Computed values

| Compound | Case | Method | Remark | Result |
|---|---|---|---|---|
| amorphous In-Ga-Zn oxide (In:Ga:Zn = 1:1:4) | O atom (bonded to 1 Ga and 2 Zn; to 1 Ga and 3 Zn without the defect; 3.51 Å from the defect) at an O vacancy with one H 4.2 Å away (charge -1; as H on metal; the missing O was bonded to 4 Zn; the metals nearest to the vacant site are Zn at 1.5 Å, Zn at 1.7 Å, In at 2.1 Å, Zn at 2.7 Å and Zn at 3.3 Å) | r2SCAN | such values missed their lab check; a learned potential made the glass; it may ionize in a larger cell; metals trap two of the electrons, and in HSE06 such forms are almost never as stable as charge +1 | ¹⁷O quadrupolar coupling constant C_Q 3.87 MHz; η_Q 0.65 |
| elemental silicon-I | Al_{Si}-V_{Si} pair, minimum-energy configuration at every charge state | HSE06 | energies and stresses disagree on it | pressure coefficient of the energy separation from the VBM up to the (+1/0) level -56 meV/GPa; rate of change with pressure of E_C − E_T for the (+1/0) level 39 meV/GPa |
| Si0.5Ge0.5(100)-(2×1), with one Cl on each dimer atom | etch step Cl(g) → Cl (on the site's own Si), with the surface's Ge-Si parted (the first reaction of Cl• near the Si-Si back bond of (*Ge)(*Si)SiCl2; once the site has reacted with 1 Cl2), 1.22 nm² surface cell | rev-vdW-DF2//r2SCAN+rVV10 | r2SCAN+rVV10 missed its lab check on barriers; another bond may react more easily; includes the strain of a crowded layer; its electronic state is in doubt; one random arrangement of the alloy; semilocal DFT tends to lower or remove radicals' barriers; the etchant has already bound at the start; the saddle may be that of another motion | activation barrier relative to the initial state 0.21 eV |
| non-crystalline In–Ga–Zn oxide with [In]:[Ga]:[Zn] = 5:1:3 | O atom (bonded to 2 In and 1 Zn; 1.72 Å from the defect) at interstitial H (charge +1; as a hydroxyl; nearest metals Zn at 2.3 Å, Zn at 2.4 Å, Zn at 2.6 Å, In at 2.8 Å and Zn at 3.0 Å) | HSE06 on r2SCAN geometries | such values missed their lab check; a learned potential made the glass | ¹⁷O quadrupolar coupling constant C_Q 3.36 MHz |
| non-crystalline In-Ga oxide of metal composition In:Ga = 1:2 | O atom (bonded to 4 Ga at 1.86 to 2.21 Å), pristine structure from quench run 8 | r2SCAN | such values missed their lab check; a learned potential made the glass | ¹⁷O quadrupolar coupling constant C_Q 2.71 MHz; η_Q 0.77 |
| the reaction Rh(acac)(cod)(g) → Rh(s) + Hacac(g) + 4 C2H2(g) + 3/2 H2(g) | Hacac: acetylacetone (enol), acac: acetylacetonate, cod: 1,5-cyclooctadiene | CCSD(T) with measured sublimation enthalpies | - | heat of reaction at 298 K (ΔH) 8.45 eV |
| non-crystalline In-Ga oxide of metal composition In:Ga = 1:5 | Ga atom (neighbours O at 1.84, 1.85, 1.87 and 1.89 Å; nearest metal Ga at 3.17 Å; 3.3 Å from the defect) at interstitial H (charge +1; as a hydroxyl; nearest metals Ga at 2.4 Å, Ga at 2.5 Å, Ga at 2.6 Å, Ga at 2.8 Å and Ga at 3.1 Å) | LAK ΔSCF on r2SCAN geometries | not checked against measurements; a learned potential made the glass; includes a lasting rearrangement of the glass; without the cell's charged background, about 0.2 eV higher per unit of positive charge | Ga 2p core-level binding energy shift relative to the Ga average in the defect-free film 0.01 eV |
| hydroxylated ZrO2(001) of the monoclinic phase, with 7.5 bridging OH groups per nm² | reaction O-AlMe(OiPr)* + H2O → O-Al(OH)(OiPr)* + CH4 (co-reactant's ligand exchange; following O-H* + AlMe2(OiPr) → O-AlMe(OiPr)* + CH4; the grafted Al is bonded to two O and one OH of the surface), 1.07 nm² supercell | HSE06-D3(BJ)//r2SCAN+rVV10 | not checked against measurements | pre-reaction adsorption energy (negative = energetically favorable) -0.93 eV; ΔE_rxn (separated reactants → separated products) -0.91 eV; reaction energy at the best site found, after byproduct desorption and relative to the separated reactants -1.48 eV; reaction energy ΔE from non-interacting reactants to adsorbed products, desorption not included -1.09 eV; desorption energy of the gas-phase product 0.18 eV |